{"formula": "CdFe₂As₂O₁₀H₂", "sg": "#14", "xc": "r2SCAN+U", "cell volume per atom [Å3/atom]": 11.7}
{"formula": "Bi₂Ge₃S₆", "sg": "#160", "xc": "r2SCAN+rVV10", "cell volume per atom [Å3/atom]": 22.9}
{"formula": "ZnSr₂Li₂", "sg": "#71", "xc": "r2SCAN+rVV10", "cell volume per atom [Å3/atom]": 30.2}
{"formula": "CuHg2BSe4", "sg": "I-42m", "xc": "r2SCAN+rVV10", "cell volume per atom [Å3/atom]": 22.3}
{"formula": "Sc₄Ba₃O₉", "sg": "#148", "xc": "DFT-r2SCAN", "cell volume per atom [Å3/atom]": 14.4}
{"formula": "SnLa₂As", "sg": "#63", "xc": "r2SCAN+rVV10", "cell volume per atom [Å3/atom]": 30.8}
{"formula": "Mn₂RbTe₄", "sg": "#10", "xc": "DFT-r2SCAN", "cell volume per atom [Å3/atom]": 34.9}
{"formula": "Zn2Sc2O5", "sg": "R3m", "xc": "DFT-HSE06", "cell volume per atom [Å3/atom]": 12.2}